Computed values

[HSE03] Pd9Al2Bi (space group P4/mmm), Va_Pd^0 (site 1 of 4), 48 atoms per supercell: electronic density of states near the Fermi level (within about 0.4 eV) = 0.446 states/eV per atom
[r2SCAN] Pt9Pd2Sb (space group P4/mmm): electronic density of states near the Fermi level (within about 0.4 eV) = 1.135 states/eV per atom
[WC] FeAl (space group Pm-3m), Pt substituting for Al, 1 in 16: electronic density of states near the Fermi level (within about 0.4 eV) = 1.183 states/eV per atom, DOS spin polarization near E_F = -48.22 %, maximum local spin moment = 0.786 μB
[SCAN+rVV10] Ca5Ga2Al (space group Fmmm): electronic density of states near the Fermi level (within about 0.4 eV) = 0.763 states/eV per atom
[r2SCAN+SOC] ZrNbAlC (space group P-3m1), Ge substituting for Al, 1 in 8: electronic density of states near the Fermi level (within about 0.4 eV) = 0.361 states/eV per atom
[LDA] manganese aluminum (space group Pm-3m): electronic density of states near the Fermi level (within about 0.4 eV) = 1.014 states/eV per atom, DOS spin polarization near E_F = -75.51 %, maximum local spin moment = 1.697 μB, magnetocrystalline anisotropy energy (MAE, easy axis positive) = 0.000 meV per atom, MCA energy density (+ easy axis, − easy plane) = 0.000 MJ/m³, orbital magnetic moment of the most magnetic element = 0.054 μB [measured: MnAl (phase not stated): magnetic anisotropy constant = 1.7 MJ/m³ (298 K); MnAl (τ, P4/mmm): ordered moment = 1.94 μB (for Mn)]
[HSE06] ordered YCuGe0.5Sn0.5 (space group P3m1) (remark: doubtful): electronic density of states near the Fermi level (within about 0.4 eV) = 0.128 states/eV per atom
[r2SCAN] NbPd9Ag2 (space group P4/mmm), Au_Pd (site 1 of 4), 1 out of 18: electronic density of states near the Fermi level (within about 0.4 eV) = 0.747 states/eV per atom
[HSE06] Co3Si (space group I4/mcm), Ge_Si, 1 out of 8: electronic density of states near the Fermi level (within about 0.4 eV) = 0.258 states/eV per atom, DOS spin polarization near E_F = -11.87 %, net spin magnetization integrated over the cell = 38.37 μB, maximum local spin moment = 1.783 μB
[r2SCAN+SOC] BaSrZn2SiSn (space group P3m1), neutral Zn vacancy (next to 3 Sn), 24-atom cell: electronic density of states near the Fermi level (within about 0.4 eV) = 0.258 states/eV per atom
[SCAN] Ta3Nb4C3N4 (space group P3m1), O_N (site 2 of 4), 25% O doping: electronic density of states near the Fermi level (within about 0.4 eV) = 0.352 states/eV per atom
[PBEsol] MnAu2Ag (space group I-4m2), Pd substituting for Ag, 1 in 9: electronic density of states near the Fermi level (within about 0.4 eV) = 0.406 states/eV per atom, DOS spin polarization near E_F = -28.47 %, net spin magnetization integrated over the cell = 37.86 μB, maximum local spin moment = 4.066 μB
[PBEsol] La2PtCu3Al4 (space group P-4m2), Si substituting for Al (site 2 of 3), 1 in 16: electronic density of states near the Fermi level (within about 0.4 eV) = 0.627 states/eV per atom
[LDA] Sr4MnSnO8 (space group P4/mmm) (remark: not the ground state): electronic density of states near the Fermi level (within about 0.4 eV) = 0.216 states/eV per atom, DOS spin polarization near E_F = 85.45 %, maximum local spin moment = 2.630 μB
[GFN1-xTB (tight binding)] Ge6C (space group R3m), Va_C^0 (site 1 of 2), 42 atoms per supercell: electronic density of states near the Fermi level (within about 0.4 eV) = 0.241 states/eV per atom
[SCAN+rVV10] gold: electronic density of states near the Fermi level (within about 0.4 eV) = 0.274 states/eV per atom